Computed values

monoclinic ZnMoO2 in No. 12 (carriers: both) was studied in HSE06 (remark: without spin-orbit coupling), where its min[E_VB1(k) − E_VB2(k)] for the top two valence bands near the VBM (HSE06) equals 0.05 eV and its HSE06 mean effective mass m* of the heavier charge carrier equals 1.372 m_e.